DFT results

When CH2CHCO* dissociation to CHCHCO* + H* at the (0001) surface of ruthenium is calculated with r²SCAN+rVV10//rev-vdW-DF2 (remark: the same calculation in rev-vdW-DF2 missed its lab check), the forward activation barrier from the adsorbed reactant is 0.20 eV.